## Au2Ag3Pd (P6/mmm)
r2SCAN results
average QTAIM charge of Pd: -0.06 e
average QTAIM charge of Ag: 0.17 e
average QTAIM charge of Au: -0.23 e

## Zn6Au3Sr2 (P-62m)
r2SCAN results
average QTAIM charge of Sr: 1.43 e
average QTAIM charge of Au: -1.16 e
average QTAIM charge of Zn: 0.10 e

## zircon-type praseodymium chromate(V)
r2SCAN+U results
average QTAIM charge of Pr: 2.31 e
average QTAIM charge of Cr: 2.12 e
average QTAIM charge of O: -1.11 e

## PtPd6Sc (P4/mmm)
r2SCAN results
average QTAIM charge of Sc: 1.67 e
average QTAIM charge of Pd: -0.23 e
average QTAIM charge of Pt: -0.28 e